PBEsol predicts that zincblende SiC (-3.6% biaxial strain in the (001) plane, other dimensions held) has a me* of 0.28 m0. In the lab, unstrained SiC (3C, F-43m) shows an electron mass of 0.32 m_e (conductivity).